monoclinic ZrO2, N dopant on an O site, on the O site with 4 Zr neighbours at a mean 2.21 Å, net spin 1 μB at charge 0 and 0 μB at charge -1, in a metastable form at charge 0; HISS (remark: one charge is never the lowest (negative U); the host also self-traps holes; such barriers missed their lab check, and real ones can be far lower); classical activation energy for hole capture at charge -1, from the CC diagram: 0.18 eV; Marcus hole-capture barrier, q = -1: 0.11 eV
ZB InP, Na interstitial, charge +1, no free-carrier scattering, 1e20 defects/cm³; PBEsol (partly with r2SCAN force constants) + T-matrix and Boltzmann transport (remark: the same calculation in r2SCAN missed its lab check on dopants that give free carriers; the defect's scattering is probably a little low); mean phonon-defect scattering rate τ⁻¹ at a frequency of 0.5 THz: 0.026 ns⁻¹; mean phonon-defect scattering rate τ⁻¹ at a frequency of 1 THz: 0.85 ns⁻¹; mean phonon-defect scattering rate τ⁻¹ at a frequency of 1.5 THz: 14 ns⁻¹; mean phonon-defect scattering rate τ⁻¹ at a frequency of 2 THz: 64 ns⁻¹; mean phonon-defect scattering rate τ⁻¹ at a frequency of 3 THz: 18 ns⁻¹
reaction AlH3(N(CH3)3)* → AlH2(N(CH3)3)* + H* on Al-terminated θ-CuAl2(001) precovered with 6.2 I per nm², 1.46 nm² cell; rev-vdW-DF2; Al-H bond length in the transition state (breaking bond): 2.17 Å; rigid-slab imaginary frequency at the first-order saddle point, given as a positive number: 103 1/cm; Q_ads^TS (Bader, net): -0.20 e; E_ZPE(TS) − E_ZPE(IS): -0.03 eV
hexagonal GaN, complex formed by a Cd dopant on a Ga site and a P dopant on a N site, charge 0, spin 1/2, about Cs symmetry, nucleus: P with 3 Ga at 2.22 to 2.23 Å and 1 Cd at 2.42 Å, part of the defect and with the most spin; PBEsol on HSE06 geometries (remark: the isotropic part lacks core polarization; in a test radical the isotropic part was over 25% off the all-electron value); isotropic ³¹P hyperfine coupling constant: 112 MHz; anisotropic part of the ³¹P hyperfine tensor, (A∥ − a_iso)/2: 159 MHz
a-SiO_x with x = 1.5 (simulation cell: Si44O66), reaction Si-O + NH3 → Si-NH2 + H-O of one molecule with one Si-O bond, at one 1.61 Å bond picked as typical, with the attacked Si bonded to 4 O, and the leaving O to 2 Si at an angle of 165° to the bond; PBE0-D3(BJ) on r2SCAN+rVV10 geometries (remark: not checked against measurements; the glass is a bond-switching model; other bonds change too); pre-reactive complex energy relative to the separated reactants (free molecule and empty glass): -0.57 eV
oxygen interstitial defect in amorphous In-Ga-Zn oxide of metal composition In:Ga:Zn = 4:1:1, at a site where it rests at charge 0 as a peroxide ion, with O bonded to Ga at 2.00 Å, In at 2.26 Å, Zn at 2.30 Å, and O bonded to Zn at 1.99 Å, Ga at 2.03 Å, In at 2.28 Å; hybrid DFT (HSE06) (remark: a learned potential made the glass; not checked against measurements, and a related check on crystals missed; a single hole may be bound too weakly; one site in one model; includes a lasting rearrangement of the glass); (0/-) defect level below the bottom of the conduction band: 1.13 eV; (-/2-) defect level below the bottom of the conduction band: 0.95 eV; (0/-) defect level above the top of the valence band: 1.24 eV; (-/2-) defect level above the top of the valence band: 1.42 eV
Al- and V-codoped o-ZrO2 (Pca2₁), Al at 3.12% and V at 3.12% of the cation sublattice, stress-free, one quasi-random Zr30AlVO64 cell; r2SCAN+rVV10; effective coordination number of oxygen: 3.2; mean bond length around O: 2.114 Å
the aqueous cleavage of the Sn-O bond of Sn(CH3)(OH)2-OSn(OH)2CH3 (a cluster model of a tin-oxo resist) by HF2⁻ with NH4⁺, 3 further explicit waters, etchant at 1 mol/L, its parts already together, a path on which the metal first binds the new group; ωB97M-V/SMD//B3LYP-D4 (remark: this method missed its lab check; includes the metal's uptake of water; the metal may hold too few waters; forms with a further bridge, which can be much lower, were left out); electronic energy change on forming the reactant complex from the isolated reactants: -111.4 kJ/mol; electronic energy change from the separated reactants to the first transition state (forming the Sn-F bond): -72.7 kJ/mol; relative electronic energy of TS2 (Sn–F bond forming, separated reactants = 0): -109.8 kJ/mol; electronic energy of the second intermediate (bond intact, new non-water ligand on the metal) relative to separated reactants: -138.2 kJ/mol; ΔE(TS3) vs. separated reactants (2 H transfers): -93.4 kJ/mol
amorphous In-Zn oxide (In:Zn = 2:1), In atom (bonded to 6 O; 2.75 Å from the defect) (the higher in coupling of 2 such) at interstitial H (charge -1; as a hydroxyl; nearest metals In at 2.4 Å, In at 2.7 Å, In at 2.7 Å, In at 2.8 Å and Zn at 2.8 Å); LAK on r2SCAN geometries (remark: such values missed their lab check, which had only other elements; a learned potential made the glass; the structure isn't a minimum in HSE06; it may ionize in a larger cell; metals trap two of the electrons, and in HSE06 such forms are almost never as stable as charge +1); indium-115 quadrupolar coupling C_Q: -165 MHz
clean RuO2(110) surface, ordered monolayer of the alcohol C8H18O (R-OH → RO* + H*, R = octyl, H* on a surface anion), 5.1 molecules per nm², 2 per cell; rev-vdW-DF2 (remark: not checked against measurements; r2SCAN+rVV10's magnetism here may be an artefact); surface work function prior to functionalisation: 5.70 eV
zinc blende AlN with Y on 25% of the cation sites, stress-free, one quasi-random Al36Y12N48 cell; HSE06 on r2SCAN+rVV10 geometries (remark: not checked against measurements); energy relative to the wurtzite phase: 20.6 meV per formula unit
a shorted capacitor of polar (Pca21) Hf0.5Zr0.5O2 (001) between W(110) electrodes, 8 cation planes thick, ordered alloy, bcc W strained to fit the film, abrupt single-domain model, polarization counted from cubic fluorite, with 1/2 H added for each outermost cation at its top interface, polarized away from the top interface; LDA on r2SCAN+rVV10 geometries (remark: not checked against measurements); out-of-plane electric field in the film (negative when opposite to the polarization): 1.4 MV/cm
N₂H₄* dissociation to NH₂NH* + H* on F/Ru(0001) with 11.8 F atoms/nm², 1.02 nm² cell; r2SCAN+rVV10//rev-vdW-DF2 (remark: not checked against measurements); surface reaction energy ΔE, each adsorbate in its own cell: 1.08 eV
the reaction PF* → F* + P* on Rh(100); rev-vdW-DF2 (remark: this method missed its lab check); activation barrier relative to the adsorbed reactant: 1.37 eV
product complex (PC) for PtF6 + HBr → PtBrF5 + HF (protolysis, gas phase), triplet; PW6B95-D3(BJ)//ωB97X-D3(BJ) (remark: not checked against measurements; strong spin-orbit coupling is left out); ΔH_298 with respect to the isolated reactants: -171.7 kJ/mol
amorphous SiO2 slab bearing 4.1 OH per square nanometer of surface, band of the Hf-N stretch of N bonded to two C and Hf (mixed with the skeletal bend at N bonded to two C and Hf; N-C stretch of CH2 bonded to C and N; the lower in wavenumber of 2 such; 2 modes per cell) at the reacting site before the step O-H* + O-Hf(NEtMe)3* → (O)2Hf(NEtMe)2* + HNEtMe (earlier: Hf(NEtMe)4 binds at O-H and loses NEtMe as HNEtMe), 1.5 nm² cell; r2SCAN+rVV10 (remark: one small patch, and a learned potential made the glass); bond length averaged over the stretching bonds: 2.044 Å; Cartesian force constant of the bonded pair projected onto the bond axis: 17.2 eV/Å²; assigned motion's contribution to the vibrational band: 33 %
amorphous In-Ga mixed oxide with a molar In-to-Ga ratio of 1:2, O atom (bonded to 2 In and 1 Ga; 2.69 Å from the defect) at interstitial H (charge -1; as a hydroxyl; nearest metals Ga at 2.5 Å, In at 2.7 Å, Ga at 3.1 Å, In at 3.2 Å and Ga at 3.2 Å); DFT (r2SCAN) (remark: not checked against measurements; a learned potential made the glass; the structure isn't a minimum in HSE06; metals trap two of the electrons, and in HSE06 such forms are almost never as stable as charge +1; includes a lasting rearrangement of the glass; without the cell's charged background, about 0.2 eV higher per unit of positive charge; with the core hole its sign may differ); initial-state O 1s core-level binding energy shift relative to the O average in the defect-free film: -0.43 eV; ΔEB(O 1s, initial state) with respect to the same site in the defect-free cell: 0.18 eV
saddle point of the gas-phase RuCl4 + (CH3)3CNH2 → Ru((CH3)3CNH)Cl3 + HCl protolysis step, singlet path; ωB97X-D3(BJ); distance between the H and Cl atoms of the bond being made: 1.36 Å; Mayer bond order of the developing hydrogen–chlorine bond: 0.79
tetragonal TiBaO3, Ag dopant on a Ti site; hybrid DFT (HSE06) (remark: the perfect host is probably unstable at 0 K); highest stable charge state: 1 e; lowest charge state that is stable: -3 e
reaction SiH2(OH)-SiH3 + NH2O⁻ (Si-Si cleavage, aqueous, Si cluster model), 3 further explicit waters, etchant at 1 mol/L, an alternative to the lowest path found, associative path; PBE0-D3(BJ)/SMD//B3LYP-D4 (remark: this method missed its lab check); Gibbs free energy barrier at 25 °C (largest rise from the reactants or any preceding minimum): 42.3 kJ/mol
hexagonal TiB2 (P6/mmm), Nb dopant on a Ti site, rich limits set by the pure elements or spontaneous vacancies, ignoring other compounds; DFT (r2SCAN) (remark: not checked against measurements; may not be converged with the cell's size); solution energy of Nb under Ti-rich conditions, relative to bulk Nb: 0.84 eV; solution energy of Nb under B-rich conditions, relative to bulk Nb: -2.52 eV
Si(100)-(2×1), with one H on each dimer atom, one impact of a neutral 5 eV H atom, incident along the normal, on a line that passes 1.92 Å from Si 1.2 Å below the top and 0.14 Å from Si 2.5 Å below the top, slab at 0 K, depths below the host's highest atom, negative above it; r2SCAN molecular dynamics (remark: one trajectory, not a mean); increase in potential energy at t = 0.3 fs: -0.05 eV; increase in potential energy at t = 2.3 fs: -0.08 eV; increase in potential energy at t = 4.3 fs: -0.14 eV; increase in potential energy at t = 6.3 fs: -0.23 eV; increase in potential energy at t = 8.3 fs: -0.39 eV; increase in potential energy at t = 10.3 fs: -0.41 eV
excess Ca atom in non-crystalline Ta3N5, Fermi level at mid-gap; PBEsol on r2SCAN geometries (remark: not checked against measurements; a learned potential made the glass); equilibrium charge state: 2 e
baddeleyite-type HfO2, complex formed by a Nb dopant on a Hf site and a Sr dopant on a Hf site, charge -2, spin 1/2, about C1 symmetry, nucleus: O with 1 Hf at 1.98 Å, 1 Nb at 1.99 Å and 1 Sr at 2.43 Å, 1.99 Å from the atom with the most spin; DD-PBE0 on HSE06 geometries; ¹⁷O isotropic hyperfine coupling constant: 3.73 MHz; electron–nuclear dipolar coupling constant T for ¹⁷O (A∥ = A_iso + 2T): -5.38 MHz; Voronoi spin population of the atom: 0.045 electrons